Computed values

We ran GAM on Cs2CdZnF6 [Fm-3m] and found that its formation enthalpy is -2.6 eV atom⁻¹.

When MgCd2Be2Te5 [I-4m2] is calculated with PBEsol, the formation enthalpy is -0.4 eV atom⁻¹.

We ran HSE06 on cubic ScTaMo4 [#216] and found that its formation enthalpy is 0.0 eV atom⁻¹.

We ran MACE-MPA-0+D3(BJ) (machine-learned potential) on monoclinic Ba3Sr3S2Se4 [#5] and found that its formation enthalpy is -2.1 eV atom⁻¹.